First-principles data

1. Ca2ZnMn3Sn2O12 (space group P42/n): r²SCAN+U net magnetic moment μ 0.55 Bohr magnetons per atom
2. AgZn3GaS5 (space group C2221): r²SCAN+rVV10 net magnetic moment μ 0.00 Bohr magnetons per atom
3. cubic Ir6Ca2B (space group Fm-3m): r2SCAN net magnetic moment μ 0.00 Bohr magnetons per atom
4. hexagonal Ni3Ca2Li3N3 (space group P-62m): r2SCAN (remark: the magnetic order is undecided) net magnetic moment μ 0.14 Bohr magnetons per atom
5. Ba3As14 (space group P21/c): SCAN net magnetic moment μ 0.00 Bohr magnetons per atom
6. rhombohedral Cu3K3P2 (space group R-3m): r2SCAN net magnetic moment μ 0.00 Bohr magnetons per atom
7. tetragonal VSnO4 (space group I41md): r²SCAN+U net magnetic moment μ 0.00 Bohr magnetons per atom
8. MnZn2Ga (space group P4/mmm): r2SCAN (remark: the magnetic order is undecided) net magnetic moment μ 0.78 Bohr magnetons per atom